First-principles data

C8N4H24BrCl in P21 was studied in DFT-r2SCAN, where its Hill shear modulus equals 5.66 GPa, its modulus of elasticity (Hill average) equals 14.60 GPa, its enthalpy of mixing ΔH_mix from the P21/c end members C4N2H12Br and C4N2H12Cl equals 0.333 meV atom⁻¹, its ν_VRH equals 0.291, its aggregate compressional wave velocity VP equals 3.657 km s⁻¹ and its transverse wave speed cT in a polycrystalline solid equals 1.987 km s⁻¹.
Within DFT-HSE06, the (010) surface of Pd2B in Pnnm (12.7 Å film) is found to have a computed band gap of 0.00 eV.
A Ga dopant on an Al site in AlZn2AgTe4 in I-42m (substituted fraction x = 1/4) was studied in DFT-PBEsol, where its substitution energy E_sub equals 0.29 eV.
Co5Rh2Ir in I4/mmm was studied in BEEF-vdW, where its magnetic moment per atom equals 1.25 μ_B/atom.
the PtCaGe (001) surface in P21/c (7.0 Å thick film) was studied in DFT-HSE06 (remark: doubtful: it includes the strain energy of another functional's geometry), where its surface energy γ equals 1.35 J/m^2.
A neutral Sb-on-In antisite defect (site 1 of 3) in ordered In0.375Ga0.5Al0.125Sb in Cm (cell size N_atoms = 48) was studied in DFT (LDA) (remark: doubtful: the moment doesn't fit the electron count, so bands are partly filled on this k-mesh), where its net spin magnetic moment per cell equals 0.594 μ_B and its highest spin moment of any atom equals 0.085 μ_B.
Within DFT-HSE06, the ZnFe4Hf5 (110) surface in P4/mmm (4.4 Å thick film) is found to have an E_vac − EF of 3.92 eV.
An Ag dopant on a Co site in CoTiSi in P-62m (substituted fraction x = 1/9) was studied in DFT-r2SCAN, where its substitution energy E_sub equals 1.70 eV.
the TlKCl2 (11-20) surface in R3m (4.3 Å thick film) was studied in DFT-r2SCAN, where its conduction band minimum below the vacuum level equals 1.34 eV.
Within DFT-PBEsol, a neutral Te vacancy (site 2 of 2) in Y6Sb2AsTe3 in P-1 (36-atom cell, from the pure elements) is found to have a ΔEf of 3.71 eV.
the Al6AgNiPt2 (11-20) surface in P3m1 (8.4 Å thick film) was studied in DFT-PBEsol, where its surface energy γ equals 1.48 J/m^2.
Within DFT-PBEsol, the AlGa2Hf2 (100) surface in Fdd2 (4.7 Å thick film) is found to have a surface energy γ of 1.83 J/m^2.
Within DFT-r2SCAN, a neutral vanadium-on-Fe antisite defect in FeVSb in P63/mmc (cell size N_atoms = 36) (remark: doubtful) is found to have a DOS near EF (about ±0.4 eV) of 0.926 states/eV per atom, an electron spin polarization in an energy window around EF of -11.52 %, a net spin magnetic moment per cell of 25.55 μ_B and a highest spin moment of any atom of 2.265 μ_B.
Within HISS, a slab model of the (110) surface of InCu2Zr (t ≈ 9 Å, outermost Cu atoms replaced with Ag) (remark: doubtful: this k-mesh is coarse for a metal) is found to have an E_vac − EF of 4.79 eV.
In5PdY2Dy in Amm2 was studied in DFT-PBEsol, where its magnetic moment per atom equals 0.51 μ_B/atom.
Within DFT-PBEsol, the (100) surface of LaCoNiAs2 in I-4m2 (6.1 Å film) is found to have an average nearest-neighbor distance of 2.414 Å, a film thickness t from the outermost nuclear positions of 4.553 Å and a shortest interatomic distance of 2.206 Å.
An Al dopant on a Si site (site 1 of 2) in PdPtSi2 in P21/m (-2% biaxial strain in the (100) plane (indexed on the ordered cell), 25% Al doping) was studied in DFT-PBEsol, where its DOS near EF (about ±0.4 eV) equals 0.218 states/eV per atom.
Within r2SCAN-L, an In dopant on an Au site (site 3 of 5) in ZnCu3Au12 in P4/mmm (8.33% In-doped) is found to have a DOS near EF (about ±0.4 eV) of 0.299 states/eV per atom.
Within DFT-PBEsol, CsBeF3 in P212121 (remark: doubtful) is found to have a mh* (harmonic average over directions) of 5.884 m₀.
Within DFT-r2SCAN, a Be dopant on a Pd site (site 2 of 2) in D022 InPd3 (substituted fraction x = 1/24) is found to have a DOS near EF (about ±0.4 eV) of 0.378 states/eV per atom.
The neutral I vacancy (5-fold site) in SnLi2I4 in P-1 (pure-element reservoirs, 35-atom supercell) was studied in DFT-PBEsol, where its ΔEf equals 2.36 eV.
The (001) surface of FePd3Cu in Cmcm (7.7 Å film) was studied in DFT-HSE06 (remark: doubtful: the cells may be in different spin or electronic states, so their differences needn't come from the stated change), where its E_vac − EF equals 4.70 eV.
Within optPBE-vdW, the neutral Ca vacancy (site 1 of 2) in Ca3AsP2 in P-62m (pure-element reservoirs, 36-atom supercell) (remark: doubtful: it includes the strain energy of another functional's geometry) is found to have a ΔEf of 3.91 eV.
Within DFT-r2SCAN, the Mo4VSi3 (101) surface in I4/mcm (8.6 Å thick film) is found to have an average nearest-neighbor distance of 2.503 Å, a film thickness t from the outermost nuclear positions of 7.309 Å and a shortest interatomic distance of 2.391 Å.
Within r2SCAN+D3(BJ), Bi5SbTe8S in Cm is found to have a formation energy of -0.25 eV per atom.
Within SOGGA11, L21 Fe2MnSi is found to have a DOS near EF (about ±0.4 eV) of 0.922 states/eV per atom, an electron spin polarization in an energy window around EF of 79.88 % and a highest spin moment of any atom of 2.491 μ_B.
Within DFT-PBEsol, a slab model of the (10-11) surface of Ni6Nb2Ta5 (ca. 8 Å thick, in the ordered crystal's own setting, outermost Nb sites occupied by Ti) is found to have an average nearest-neighbor distance of 2.504 Å, an out-of-plane distance between the outermost atoms of 7.524 Å and a shortest interatomic distance between a substituted site and the remainder of the film of 2.767 Å.
Within DFT-HSE06, a neutral Se vacancy (site 2 of 3) in NaPSe3 in P-1 (30-atom cell, from the pure elements) (remark: doubtful: it includes the strain energy of another functional's geometry) is found to have a ΔEf of 0.60 eV.
A Si dopant on a Mn site in C38-type manganese aluminum germanide (substituted fraction x = 1/8) was studied in DFT-HSE06 (remark: doubtful: it includes the strain energy of another functional's geometry), where its substitution energy E_sub equals 1.10 eV.
Within DFT-r2SCAN, a Te dopant on a Sb site (site 4 of 4) in Al3PSb2 in Pm (substituted fraction x = 1/16) is found to have a computed max. energy gap near EF of 1.011 eV and a computed energy gap between occupied and unoccupied states of 0.000 eV.
ordered Sr0.5Ca0.5ZnSn in P3m1 was studied in PET-OMAD-S (machine-learned potential), where its bulk modulus B0 equals 45 GPa.
A P dopant on a Te site in ZnRb2Te2 in Ibam (substituted fraction x = 1/12) was studied in DFT-PBEsol, where its net spin magnetic moment per cell equals 1 μ_B and its highest spin moment of any atom equals 0.384 μ_B.